DFT results

| Crystal | Space group | System | Theory | Remark | Result |
|---|---|---|---|---|---|
| bilayer of PtSSe (S-Pt-Se from the bottom) on PtSSe (Se-Pt-S from the bottom) in AcB BcA stacking | - | sites lettered from the bottom, anions in capitals | HSE06-D3(BJ) on r2SCAN+rVV10 geometries | not checked against measurements; sensitive to the layer spacing, which this method didn't relax | energy relative to AcB CaB stacking 196.16 meV per unit cell |
| Si27C18O45H54 model of porous organosilicate glass (SiCOH) with two methyls for every three silicon atoms | - | one NO molecule, at one cell's bottleneck, centred 2.87 Å from the nearest atom of the undisturbed glass, closest contact O to H 2.82 Å | r2SCAN+rVV10 | the glass is a bond-switching model; the search can miss sites where the gas takes an electron or reacts; a lower path may be missing; the top is approximate, as no saddle converged | length of the diffusive jump over the energy barrier 2.7 Å; largest shift in position of a glass atom from before to after the hop 0.3 Å; ΔE‡ for that one hop from the shallower to the deeper site (coarser settings) 0.02 eV; saddle-point energy of that single hop relative to its lower-energy endpoint (lower-precision settings) 0.04 eV |
| amorphous InGaZnO4 | - | reaction Ga-O + NH3 → Ga-NH2 + H-O of one molecule with one Ga-O bond, at one 1.84 Å bond picked as typical, with the attacked Ga bonded to 4 O, and the leaving O to 2 Ga and 1 Zn at angles of 118° and 122° to the bond | PBE0-D3(BJ) on r2SCAN+rVV10 geometries | barely checked against measurements; a learned potential made the glass; other bonds change too; probably about 0.2 eV too low, to judge by coupled cluster on molecules; the search is unsure in glasses with a metal; includes the molecule's move from another atom, where it may react more easily; the attacked bond doesn't fully break | activation barrier ΔE‡ referenced to the molecule's most stable precursor state at the bond 1.94 eV |
| quartz (silica) | P3221 | Cd atom occupying a Si lattice site, charge +2, spin 2, about C2 symmetry, nucleus: O with 2 Si at 1.59 to 1.63 Å, 2.49 Å from the atom with the most spin, mean of 2 alike | HSE06 | a lower, rearranged state exists; the ground state is unsure | isotropic ¹⁷O hyperfine constant A_iso -2.11 MHz; ¹⁷O dipolar hyperfine coupling T (A∥ = a_iso + 2T) -3.10 MHz; ¹⁷O quadrupolar coupling constant C_Q -4.49 MHz; asymmetry of the EFG tensor 0.19; Voronoi spin population of the atom 0.065 electrons; s-orbital spin population in the atom's PAW sphere 0.002 electrons |
| m-hafnium oxide | - | complex formed by an Y atom occupying a Hf lattice site and interstitial H, net spin 1 μB at charge -1 and 0 μB at charge -2, in a metastable form at charge -2 | r2SCAN | one charge is never the lowest (negative U); the pair isn't bound at some charges; one charge would lose its carrier to a band; such barriers missed their lab check, and real ones can be far lower | E_b,n (classical, CC diagram, q = -1 before capture) 0.32 eV |
| amorphous In-Ga oxide (In:Ga = 3:1) | - | O atom (neighbours In at 2.03 Å (which has 4 O), In at 2.11 Å (5 O), In at 2.13 Å (6 O); 3.08 Å from the defect) at an O vacancy (charge +2; the missing O was bonded to 2 In and 1 Ga; nearest metals Ga at 2.0 Å, In at 2.5 Å, In at 3.0 Å, In at 3.2 Å and Ga at 3.4 Å) | r2SCAN | such values missed their lab check; a learned potential made the glass; includes a lasting rearrangement of the glass; the sign means little, as η is near 1 | ¹⁷O NMR quadrupolar coupling parameter C_Q 3.37 MHz; asymmetry η_Q of the quadrupole coupling tensor 0.94 |
| wurtzite ZnO | P63mc | Tc on Zn's site, charge +3, spin 1, about C3v symmetry, nucleus: O with 3 Zn at 1.97 Å and 1 Tc at 2.11 Å, 2.11 Å from the atom with the most spin | r2SCAN on HSE06 geometries | in a test radical the isotropic part was over 25% off the all-electron value | isotropic ¹⁷O hyperfine constant A_iso 0.70 MHz; ¹⁷O dipolar hyperfine coupling T (A∥ = a_iso + 2T) 0.85 MHz |
| Si vacancy near the SiO2-covered polar faces of 4H-SiC | - | 0.7 Å into the 4H-SiC from interface 1, the Si face, (0001), of 4H-SiC against SiO2 | r2SCAN | one site in one model; one charge is only metastable; the same calculation in HSE06 missed its lab check | E(-3/-4) − E_V in terms of the 4H-SiC valence band edge 3.05 eV |